Simulation summary

When interphase-boundary diffusion of Ge along coincidence-matched Cu(111)/Ta-terminated WC-prototype TaN(0001) (matched at 4:3 surface cells, rotated by 30°, TaN strained by -0.6% and -0.6%) is calculated with RPBE (remark: the same calculation in r2SCAN missed its lab check; an idealized interface), the migration barrier of the pair of substitutional Ge and a vacancy on Cu sites (along [-101]) is 0.50 eV and the migration barrier of the pair of substitutional Ge and a vacancy on Cu sites (along [1-21]) is 0.50 eV.